With HSE06 ΔSCF on r²SCAN+rVV10 geometries, we obtain for a surface Hf atom (bonded to 6 O, and to O of the adsorbate; 1.3 Å below the adsorbate-free surface's top heavy atom) beside intact adsorbed EtOH on bare monoclinic HfO2(-111) (coverage 0.76 per nm²) (remark: its lab check passed, but had no case like this; less sure for a transition metal in a compound) a binding energy offset of the hafnium 4f7/2 photoemission peak from the substrate's own peak of 0.09 eV.